First-principles data

| Formula | System | Theory | Remark | Result |
|---|---|---|---|---|
| NH₂ adlayer on the Si/Ti-terminated C54-TiSi₂(131) surface (a < b < c) | simulation cell of 1.11 nm² in the surface plane | rev-vdW-DF2 | not checked against measurements; lies above a mixture of thinner and denser layers in rev-vdW-DF2 | mean formation energy per adsorbate (12.7 per nm², against NH3(g) and H2(g)) -0.37 eV |
| Al/Mo(111) adlayer system with atomic Al | simulation cell of 1.2 nm² in the surface plane | r²SCAN+rVV10//rev-vdW-DF2 | not checked against measurements; lies above a mixture of thinner and denser layers in rev-vdW-DF2 | mean formation energy per adsorbate (2.5 per nm², against Al(s)) -1.45 eV |